Simulation summary

MoRu (Pm-3m), (110) surface, 8.8 Å film | r2SCAN+D3(BJ)-ATM (remark: doubtful: the cells may differ in a second way, such as a distortion that only some of them made, so their differences needn't come from the stated change) | density of states within about 0.2 eV of the Fermi level: 1.086 states/eV per atom
Nb2SC (Imm2), (010) surface plane, slab thickness = 6.4 Å | PBE | density of states within about 0.2 eV of the Fermi level: 0.392 states/eV per atom